Simulation summary

Compound  Symmetry  Method  Remark  Alloy formation enthalpy from the P4/mmm parent compounds TiMo5 and TaMo5 [meV atom⁻¹]
TaTiMo10  I4/mmm, No. 139  TPSS  doubtful: it includes the strain energy of another functional's geometry  -4.403